Simulation summary

At the optB88-vdW//rev-vdW-DF2 level, the reaction 3 RhCp(CO)2(g) + 2 Si2H6(g) → Rh3Si4(s) + 3 CpH(g) + 6 CO(g) + 9/2 H2(g) (remark: this method missed its lab check, putting depositions too far uphill) shows a ZPE-uncorrected reaction energy (electronic energies only) of -1.49 eV, a Gibbs free energy change at 200 °C for gaseous reactants and products each at 1 bar of -6.73 eV, a Gibbs free energy change at 300 °C for gaseous reactants and products each at 1 bar of -7.75 eV and a Gibbs free energy change at 400 °C for gaseous reactants and products each at 1 bar of -8.76 eV.
At the r2SCAN molecular dynamics level, the recoil ejection of N from the surface of bare β-Si3N4(10-10) (kick along the outward normal to the N atom, which has 2 N-Si bonds to the surface and is outermost, 1.32 nm² cell at 0 K) (remark: not checked against measurements) shows an estimated asymptotic outward kinetic energy of N for an initial recoil energy of 10.2 eV of 0.81 eV and an estimated asymptotic outward kinetic energy of N for an initial recoil energy of 11.4 eV of 2.39 eV.
At the rev-vdW-DF2 level, the reaction Zr(Cp)* → Zr* + (Cp)* on Si-terminated ZrSi2(021) (axes c < a < b) (remark: this method missed its lab check; the saddle has no imaginary mode on a rigid slab; the surface itself rearranges; DFT didn't follow the whole path) shows a forward barrier E_a,fwd, referenced to the adsorbed reactant of 2.99 eV.
According to harmonic transition-state theory on RPBE//rev-vdW-DF2, the reaction Ti(CH3CH(CH3)O)3(CH3C(CH3)O)* → Ti(CH3CH(CH3)O)3* + CH3C(CH3)O* on N/Ti-terminated TiN(100) has a log10 of the forward rate coefficient in s⁻¹ at 200 °C of 5.7, a log10 of the forward rate coefficient in s⁻¹ at 300 °C of 7.6, a log10 of the forward rate coefficient in s⁻¹ at 400 °C of 8.9 and a log10 of the reverse rate constant in s⁻¹ at 300 °C, per site at unit coverages of 6.1.
According to vdW-DF2, NMe3 adsorbed on bare NiSi(010), in the setting Pnma, whose b is the shortest axis (coverage 0.89 per nm², intact) (remark: not checked against measurements; the thin slab distorts) has an electronic adsorption energy ΔE_ads, exothermic negative of -0.94 eV.
At the r2SCAN+rVV10 level, the reaction O-H* + SiH(NMe2)3 → O-SiH(NMe2)2* + HNMe2 (SiH(NMe2)3 = tris(dimethylamino)silane) on model SiOCH: methylated a-SiO₂, 2.8 Si-CH₃ nm⁻², 1.4 OH nm⁻² (surface cell area 1.45 nm²) (remark: one patch of a glass that a learned potential made; the slab may have a lower form) shows a Bader partial charge on the reacting O atom in the transition-state structure of -1.59 e, a Bader partial charge on the reacting H atom in the transition-state structure of 0.52 e, a Bader partial charge on the reacting Si atom in the transition-state structure of 3.08 e and a Bader partial charge on the reacting N atom in the transition-state structure of -1.38 e.
At the HISS + one-dimensional multiphonon theory with HSE06 coupling level, the Y_Hf defect in ordered Hf₀.₅Zr₀.₅O₂ (Pc, monoclinic) (total magnetic moment 2 μB for q = +1 and 1 μB for q = 0, metastable configuration at q = 0) (remark: the same atoms are lower as another defect; the carrier changes its orbital on the way; the host also self-traps holes; from an extrapolated curve; near or past the s-wave limit, so it only shows fast capture; such values missed their lab check badly, and real capture can be far faster) shows a σ_p (direct multiphonon, 300 K, q = 0) of 2.4e-14 cm².
According to r2SCAN+rVV10, the reaction Ti* + NbF5(g) → [1 Nb in Ti's place, with 1 F adsorbed]* + TiF4(g) at a top Ti atom (originally bonded to 5 O) on TiO₂ (rutile, P4₂/mnm, clean (110) surface) (1.15 nm² supercell) (remark: not checked against measurements; sensitive to the slab's thickness) has a reaction energy of the conversion of -0.92 eV.
According to a mean-field microkinetic model on optB88-vdW//rev-vdW-DF2 (worse than guessing on published processes), thermally activated (plasma-free) ALD of TaSi₂ on TaSi₂(101̄2) with Si termination, exposures in the order TaF₅, SiHCl₃, H₂ (doses: 10 Pa for 2 s then 100 Pa for 10 s then 100 Pa for 10 s, with 5 s purges) (remark: this model missed its lab check; some by-products' volatility is assumed; saturation is unsure, as dense layers rebuild the surface; etching; that may be false, as this functional puts deposition too far uphill; etching may be this functional's error) has a net Si atom uptake per ALD cycle at 300 °C of -0.64 atoms/nm², a net Ta atom uptake per ALD cycle at 300 °C of -0.32 atoms/nm², a net Si atom uptake per ALD cycle at 400 °C of -2.4 atoms/nm² and a net Ta atom uptake per ALD cycle at 400 °C of -1.2 atoms/nm².
According to scalar-relativistic r2SCAN, a pair of neutral F and Mg atoms in vacuum (lowest electronic state found, classical scattering, repulsive part of the potential, vs. center-of-mass energy) (remark: not checked against measurements) has a diffusion cross section at 100 eV of 2.10 Å², a diffusion cross section at 300 eV of 1.02 Å², a diffusion cross section at 1000 eV of 0.431 Å² and a diffusion cross section at 3000 eV of 0.169 Å².
At the harmonic transition-state theory on RPBE//rev-vdW-DF2 level, the decomposition of surface-bound H₂ to 2 surface-bound hydrogen atoms on Mo(110) already carrying 5.3 Cl per nm² (supercell area of 1.12 nm²) shows a log10 of the reverse rate constant in s⁻¹ at 300 °C, per site at unit coverages of 4.5 and a log10 of the probability of reaction per impinging gas molecule at 300 °C, provided the layer does not block it of -3.6.
According to r2SCAN+rVV10, the reaction Si-H + HBr → Si-Br + H2 of one molecule with one Si-H bond in hydrogenated amorphous silicon carbonitride (SiCN:H) with 39% H (modelled as Si36N22C28H54) (at one 1.5 Å bond picked for a low transition state, with the attacked Si bonded to 1 H, 2 N and 1 C, and the leaving H to 1 Si) (remark: barely checked against measurements; the glass is a bond-switching model; probably about 0.2 eV too low, to judge by coupled cluster on molecules) has a ΔE‡ (relative to the separated gas molecule and glass) of 0.50 eV and a ΔE‡ relative to the molecule's lowest minimum beside the bond of 1.02 eV.
At the r2SCAN+rVV10 level, Co6 cluster on Ir(111) (most stable configuration found, no reaction with the surface) (remark: this method missed its lab check; a larger cell may hold a lower, longer shape) shows an energy gain per atom on clustering of isolated adatoms (positive if clustering is favourable) of 0.37 eV, an energy to remove one atom from the cluster as an isolated adatom of 0.61 eV, an E_b = (E_slab + n E_atom − E_cluster/slab)/n of 4.45 eV, a ΔE of fission into supported clusters of size 4 and 2 of 1.11 eV and a ΔE of fission into supported clusters of size 3 and 3 of 0.85 eV.
According to r2SCAN, an O atom (bonded to 2 Ga and 1 Zn at 1.85 to 2.00 Å) in amorphous In-Ga-Zn oxide (In:Ga:Zn = 1:2:1) (defect-free, quenched sample 2) (remark: such values missed their lab check; a learned potential made the glass) has a nuclear quadrupole coupling constant C_Q of ¹⁷O of 6.25 MHz and an asymmetry η_Q of the quadrupole coupling tensor of 0.48.
According to r2SCAN, an excess In atom in non-crystalline Al₂O₃ (charge state +3, averaged over the lowest-energy site in each cell) (remark: a learned potential made the glass) has an electrons lost by In according to Bader charge analysis of 1.96 e and a net magnetic moment (spin) of 0 Bohr magnetons.
At the HSE06 (partly with r2SCAN force constants) + T-matrix and Boltzmann transport level, the B_Mg defect in magnesium oxide (1×10²⁰ cm⁻³ defects in the -1 charge state, B displaced from the lattice site on relaxation, without phonon–carrier scattering) (remark: the same calculation in r2SCAN missed its lab check on dopants that give free carriers; the defect's scattering is probably a little low) shows an average phonon-defect scattering rate at 2 THz due to force-constant changes only of 1.2 ns⁻¹, an average phonon-defect scattering rate at 3 THz due to force-constant changes only of 9.9 ns⁻¹, an average phonon-defect scattering rate at 4 THz due to force-constant changes only of 130 ns⁻¹, an average phonon-defect scattering rate at 6 THz due to force-constant changes only of 200 ns⁻¹, an average phonon-defect scattering rate at 8 THz due to force-constant changes only of 170 ns⁻¹ and an average phonon-defect scattering rate at 12 THz due to force-constant changes only of 210 ns⁻¹.